Simulation summary

formula	space group	method	remark	formation enthalpy [eV/atom]
tetragonal Mn2FeAl3	P4/mmm	HSE	doubtful: it includes the strain energy of another functional's geometry	0.07
orthorhombic La4Ag3AuSi4	Imm2	r²SCAN	-	-0.70